V5Pd7 in C2/m, #12 by BEEF-vdW -> calculated band gap E_g 0.00 eV
Nb2BiN6 in C2/m, #12 by OFR2 -> D(E) averaged from about 0.2 eV below to about 0.2 eV above E_F 0.910 states/eV per atom